DFT results

Ag3PTe4 (space group No. 31), (100)-oriented surface, film thickness 17.3 Å by SOGGA (remark: doubtful: it includes the strain energy of another functional's geometry) → surface formation energy 0.23 J/m²
BaNiO5Yb2 (space group No. 71), (100)-oriented surface, film thickness 5.5 Å by LDA (remark: doubtful: it includes the strain energy of another functional's geometry) → surface formation energy 1.60 J/m²
Al2GaLaPd (space group No. 44), (100)-oriented surface, film thickness 8.6 Å by BEEF-vdW (remark: doubtful: it includes the strain energy of another functional's geometry) → surface formation energy 1.18 J/m²
Ba2AuCu (space group R3m), (11-20) surface, 4.5 Å film by SevenNet-0 (machine-learned potential) → surface formation energy 0.33 J/m²